Simulation summary

Mg3Zn5S8 (magnesium zinc sulfide) [P3m1] by GGA-PBEsol → lowest optical phonon at the zone centre (negative if imaginary) 26.16 cm⁻¹, mean lattice thermal conductivity at 300 K 13.34 W/(m K), lattice thermal conductivity across the c axis at 300 K 15.90 W/(m K), lattice thermal conductivity along the c axis at 300 K 8.218 W/(m K), mean lattice thermal conductivity at 300 K with a single isotope of each element 13.92 W/(m K)
Ga2GeSe [I-42d] by GGA-PBEsol → elastic constant C33 88.92 GPa, elastic constant C44 40.65 GPa, highest zone-centre vibration of the computed cell 289.4 cm⁻¹, Poisson's ratio (Hill average) 0.264, longitudinal speed of sound in a polycrystal 4.423 km/s, transverse speed of sound in a polycrystal 2.506 km/s
HfWSi [Ima2] by HSE06 hybrid DFT → density of states within about 0.2 eV of the Fermi level 0.356 states/eV per atom
Ba3MgSe4 [Pm-3m] by PET-OMAD-S (machine-learned potential) → elastic Debye temperature 223.7 K
Mn2Co3Al [Cmmm] by GGA-PBEsol → bulk modulus 221 GPa
InGaAlN3 (indium gallium aluminum nitride) [P3m1] by N12 → volume 12.2 Å³ per atom
HfMoS3Te [P3m1], on the lattice of TiMoS3Te by mBEEF → density of states within about 0.2 eV of the Fermi level 0.290 states/eV per atom
Cs2TiF4Cl2 [C2/m], at 3 GPa by GGA-PBEsol (remark: without LO-TO splitting) → highest zone-center phonon frequency 581 cm⁻¹
Li3AgSn2O6 (lithium silver tin oxide) [P2_1] by DFT-LDA (remark: doubtful: it includes the strain energy of another functional's geometry) → formation energy -1.67 eV per atom
BSi2As [I-42d], at 3 GPa by r2SCAN meta-GGA → volume 15.8 Å³ per atom
BaCaAg2Te2F2 [P4mm], at 1 GPa by GGA-PBEsol → volume 21.6 Å³ per atom
Sr2Al2Si2PN5 [P1] by vdW-DF3-opt1 (remark: doubtful: it includes the strain energy of another functional's geometry) → energy of mixing from SrAlSiN3 and SrAlSiP3 in the P21 structure 96.06 meV/atom
intermetallic TiNb2Ga [P4/mmm] by GGA-PBEsol (remark: doubtful) → mean Fermi velocity 2.882 10⁵ m/s
Zn5HgO6 (zinc mercury oxide) [C2/m] by r²SCAN+D3(BJ)-ATM → formation energy -1.28 eV per atom
intermetallic ScIr2Pb [Fm-3m] by r2SCAN meta-GGA → net magnetic moment 0.26 μB per atom
SnGeSi6 [Pmm2], +3% shear strain between [010] and [001] by GGA-PBEsol (remark: without LO-TO splitting) → highest zone-center phonon frequency 480 cm⁻¹